DFT results

r²SCAN run on Nb2MoRu4Ag (P4/mmm) finished: lattice parameter along the a axis = 4.366 angstrom, unit cell dimension c = 6.424 angstrom